DFT results

The reaction MoCl5 → MoCl4* + Cl* at a full inhibitor layer of trimethoxy(propyl)silane (bound by Si(nPr)(OMe)3 + H* → SiC5H13O2* + CH4O; 2.3 per nm²) on hydroxylated monoclinic ZrO₂ (1̄11) surface with a bridging OH density of 4.5 nm⁻² (at a gas pressure of 10 Pa, in a 1.33 nm² simulation cell) was studied in transition-state theory on rev-vdW-DF2//r²SCAN+rVV10 (remark: not checked against measurements; a higher saddle may lie on the way; a surface atom is drawn up, over an unknown barrier; from a constrained structure, not a true saddle; other bonds change too; with estimated vibrations), where its log10 of the net rate per site in s⁻¹ at 250 °C, ignoring competing reactions equals -26.3, its log10 of the net rate per site in s⁻¹ at 400 °C, ignoring competing reactions equals -20.6 and its log10 of the net rate per site in s⁻¹ at 550 °C, ignoring competing reactions equals -16.9. Substitutional B on the Si site complexed with substitutional N on the O site in α-quartz SiO₂ (space group P3₂21) (charge +1, C1 symmetry, local vibrational mode: the 3rd highest of 3, shared by the defect's N and B, in a phonon gap) was studied in PBEsol at r²SCAN's lattice (remark: its lab check passed, but had no case like this), where its harmonic frequency ω equals 990 cm-1. Within HSE06 on r²SCAN geometries, a Zn atom (bonded to 4 O; to 5 O without the defect; 2.30 Å from the defect) at an O vacancy holding one H (charge +1; as H on metal; the missing O was bonded to 1 In, 1 Ga and 2 Zn; nearest metals Zn at 1.8 Å, In at 2.2 Å, Zn at 2.3 Å, Zn at 3.0 Å and Ga at 3.1 Å) in amorphous InGaZnO4 (cooled at 3 K/ps) (remark: such values missed their lab check; a learned potential made the glass) is found to have a QCC C_Q for Zn-67 of 20.3 MHz. Within r²SCAN+rVV10, the reaction Cl* + H* → HCl(g) (recombinative desorption) at neighbouring atoms of two dimers in one row (Ge-Cl and Ge-H) on otherwise clean Si(001)-2×1, with its top two layers of Ge (2.36 nm² cell) is found to have a d(Cl–H) at the TS (bond formed) of 1.42 Å, a d(Ge–H) at the TS (bond cleaved) of 2.07 Å, a d(Ge–Cl) at the TS (bond cleaved) of 2.60 Å and a lower bound on the imaginary frequency of the transition state of 46 cm-1. The reaction [C4H7O]* + Ru(tmm)(CO)3 → [C4H7O]Ru(tmm)(CO)2* + CO (Ru(tmm)(CO)3 = tricarbonyl(trimethylenemethane)ruthenium) at a full inhibitor layer of butanal (bound by butanal → C4H7O* + ½ H2; 5.6 per nm²), less one molecule per cell, on pristine TiN(100) (at a gas pressure of 10 Pa, in a 1.78 nm² simulation cell) was studied in transition-state theory on optB88-vdW//r²SCAN+rVV10 (remark: not checked against measurements; from a constrained structure, not a true saddle; with estimated vibrations), where its log10 of the net rate per site in s⁻¹ at 150 °C, ignoring competing reactions equals -21.6, its log10 of the net rate per site in s⁻¹ at 250 °C, ignoring competing reactions equals -18.0 and its log10 of the net rate per site in s⁻¹ at 350 °C, ignoring competing reactions equals -15.4. NH₂NH adsorbed on ethylbenzene-precovered Mo(110) (1.1 PhEt/nm²) (1.75 nm² cell, PhEt: ethylbenzene) was studied in RPBE//rev-vdW-DF2 (remark: the same calculation in rev-vdW-DF2 missed its lab check on clean surfaces), where its formation energy (reference species: NH₃(g), H₂(g)) equals 0.73 eV. A surface Ta atom (bonded to 5 N, and to O of the adsorbate; 0.7 Å below the adsorbate-free surface's top heavy atom) beside intact adsorbed H2O on clean, distorted cubic TaN(100) surface (θ = 0.65 nm⁻²) was studied in r²SCAN ΔSCF on r²SCAN+rVV10 geometries (remark: its lab check passed, but had no case like this; the thin slab distorts; the surface is metastable, as it has a lower form; the slab is probably too thin, so it may be 0.4 eV off; its calibration, in a metal, may not carry over; at best metastable, as a reacted form is lower), where its Ta 4f7/2 core-level binding energy relative to E_F (calibrated against one experimental peak) equals 23.92 eV. A Cl atom (bonded to 3 Ru of the surface; one of 3 alike) of the adsorbed product of the step TiCl2* → TiCl* + Cl* (earlier: TiCl4 dissociates at its bond to Cl, then the fragment gives Cl to the face) on clean Ru(0001) (θ = 0.99 nm⁻²) was studied in r²SCAN on r²SCAN+rVV10 geometries (remark: the product may have lower forms), where its ground-state partial charge on Cl from Bader analysis equals -0.46 e, its Q_Bader of Cl (final state, incl. core-hole charge) equals -0.02 e, its extra electrons in the adsorbate's Bader volumes with the core hole relative to the ground state (overestimate of charge transfer) equals 0.62 and its range of initial-state Cl 2p3/2 core-level shifts among like atoms (max − min) equals 0.22 eV. Fe on Ti's site in anatase TiO2 (space group I41/amd) (charge -1, spin 5/2, about D2d symmetry, nucleus: Ti with 6 O at 1.90 to 2.00 Å, 3.03 Å from the atom with the most spin, mean of 4 alike) was studied in DD-PBE0 on HSE06 geometries (remark: hardly checked against measurements for such a metal), where its A_iso(⁴⁷Ti) equals -0.36 MHz and its axial component of the ⁴⁷Ti hyperfine tensor, (A∥ − a_iso)/2 equals -0.17 MHz. the gas-phase dissociative electron attachment e⁻ + Sn(OtBu)3 → Sn(OtBu)2⁻ + OtBu was studied in PBE0-D3(BJ)//ωB97X-D3(BJ) (remark: not checked against measurements), where its thermodynamic threshold energy at 0 K equals 0.67 eV. Within r²SCAN+rVV10, initially bare monoclinic HfO2(-111), after adsorbing 6.9 HF per nm² (1.31 nm² cell) (remark: a rebuilt layer, which a real surface needn't reach) is found to have a mean QTAIM (Bader) atomic charge of added F bonded to 1 Hf of -0.75 e and a d(F-Hf), mean for added F bonded to 1 Hf of 1.970 Å. Within B2GP-PLYP-D3(BJ)//ωB97X-D3(BJ), the gas-phase dissociation CuCp(PMe3) → CuCp + PMe3 (remark: not checked against measurements) is found to have a D_0 of 2.43 eV. Within r²SCAN with semicore states, an O atom (bonded to 1 In and 2 Ga at 1.82 to 2.20 Å) in amorphous oxide with a metal composition of In:Ga:Zn = 3:1:2 (undefected host, quenched structure no. 7) (remark: such values missed their lab check; a learned potential made the glass) is found to have a ¹⁷O quadrupole coupling C_Q (eQV_zz/h) of 4.97 MHz. Within rev-vdW-DF2, Rh(CH₂CHCH₂)₃* → Rh(CH₂CHCH₂)₂* + CH₂CHCH₂* on Rh(111) precovered with 5.1 H atoms/nm² (slab area 1.57 × 10⁻¹⁴ cm² per cell) (remark: this method missed its lab check on clean surfaces' barriers; only an estimate, as no saddle converged) is found to have an activation energy (E_a) relative to the adsorbed reactant state of 0.38 eV. Within r²SCAN with a full core hole, an O atom (neighbours Zn at 1.94 Å (which has 4 O), In at 2.05 Å (5 O), In at 2.16 Å (5 O)) in amorphous oxide with a metal composition of In:Ga:Zn = 4:2:3 (undefected host, quenched structure no. 1, broadening width 1 eV, energies corrected to reproduce the experimental peak in ZnO) (remark: such values missed their lab check; a learned potential made the glass) is found to have an O K-edge absorption onset at a cross section of 0.25 Mb of 531.49 eV, an O K-edge absorption centroid position in the 528–548 eV window of 538.32 eV, a 1st peak energy in O K-XANES (of 3 peaks) of 533.1 eV, an energy position of oxygen K-edge XANES peak 2 of 3 of 535.2 eV and an energy position of peak 3 of 3 in the O K-edge absorption spectrum of 537.7 eV. gaseous InMe(O2CH) (name: (formato)(methyl)indium) was studied in binary-encounter-Bethe (BEB) theory on Hartree-Fock orbitals with an ωB97M-V threshold (remark: not checked against measurements), where its 8 eV total electron ionisation (EI) cross-section equals 0.0246 Å², its 10 eV total electron ionisation (EI) cross-section equals 0.315 Å², its 12 eV total electron ionisation (EI) cross-section equals 0.671 Å², its 15 eV total electron ionisation (EI) cross-section equals 1.52 Å², its 20 eV total electron ionisation (EI) cross-section equals 3.61 Å² and its 30 eV total electron ionisation (EI) cross-section equals 6.86 Å². Within rev-vdW-DF2, the reaction B2* → 2 B* on Si-terminated NbSi₂(101̄2) (remark: this method missed its lab check; the surface itself rearranges; a lower path, on which other bonds change too, may exist) is found to have an activation energy (E_a) relative to the adsorbed reactant state of 0.90 eV. Substitutional W on the Si site in sinoite (Si₂ON₂) was studied in r²SCAN with HSE06 band edges, where its 0–0 transition energy for electron capture starting from charge state +1 equals 3.51 eV, its Franck-Condon shift d_FC for capture of an electron by a center of charge +1 equals 0.90 eV, its average phonon energy for electron capture in charge state +1 equals 108 meV, its Huang–Rhys factor (lower bound) for electron capture in the +1 charge state equals 8.3, its classical electron capture barrier ΔE_b (initial charge +1) equals 1.88 eV and its FWHM at room temperature of the luminescence from electron capture by a centre of charge +1 equals 0.75 eV. Mn at the coincidence-site-lattice interface Ru(0001)/β-Si₃N₄(0001) (Γ = 1/1.58 atoms/nm², 25:3 interface supercell, twisted by 30°, Si₃N₄ lattice strained 2.6% and 2.6%) was studied in RPBE (remark: the same calculation in r2SCAN missed its lab check; an idealized interface, with no sites tried inside the Si3N4; includes a transfer of charge that parted faces wouldn't have), where its Rice-Wang change in work of separation per solute atom, solute on the Si₃N₄ fracture surface (negative if embrittling) equals 0.31 eV. Mo in an interstitial position in TaC (space group Fm3̄m) was studied in RPBE on r²SCAN geometries (remark: not checked against measurements), where its Mo defect formation energy (reference: elemental bulk Mo) equals 10.39 eV. The reaction H* + H* → H2(g) (recombinative desorption) at the two atoms of one dimer (Ge-H and Ge-H) on strained Ge₀.₈₇₅Sn₀.₁₂₅(001)-(2×1):H, lattice-matched in plane to Ge (strain −1.9%) (slab model with a 2.56 nm² lateral cell) was studied in r²SCAN+rVV10 (remark: this method missed its lab check on barriers; one random arrangement of the alloy), where its forward activation energy equals 2.07 eV and its reverse barrier from the adsorbed products equals 0.84 eV. an isolated pair of neutral C and Ge atoms (lowest electronic state found, relative to the separate atoms) was studied in scalar-relativistic MP2 (remark: not checked against measurements), where its energy relative to the separated atoms at R = 0.9 Å equals 46.58 eV, its energy relative to the separated atoms at R = 1 Å equals 27.78 eV, its energy relative to the separated atoms at R = 1.1 Å equals 15.52 eV, its energy relative to the separated atoms at R = 1.2 Å equals 7.600 eV, its energy relative to the separated atoms at R = 1.3 Å equals 2.631 eV and its energy relative to the separated atoms at R = 1.4 Å equals -0.344 eV. β-Ga₂O₃ (space group C2/m) doped with 3.2×10²¹ cm⁻³ Ti (8.33% substitution on the Ga sublattice) (periodic neutral impurity centers, 6 O in the first coordination shell, pristine r2SCAN lattice vectors, non-SOC calculation) was studied in r2SCAN (remark: the same calculation in HSE06 missed its lab check; dopant states pin the Fermi level, so the carrier count is an estimate), where its calculated ΔE_g on doping (host-like band edges) equals 0.266 eV. a SrTiO₃-based perovskite alloy with 2 Y on the Sr sublattice and 2 Al on the Ti sublattice per 8 formula units (single SQS cell clamped at its stress-free shape and volume, P1 space group, pseudocubic setting with a ≤ b ≤ c, one domain, T = 0 K) was studied in r²SCAN+rVV10 with PBEsol's Born charges and ε∞ (remark: this method missed its lab check; the cell is polar, so this may be a frozen ferroelectric's response; omits the quantum motion that keeps real SrTiO3 non-polar), where its isotropic average of the static dielectric tensor equals 84.6, its static k-value in the a direction equals 100, its static κ along the b axis equals 74.2 and its static dielectric constant along c equals 79.0.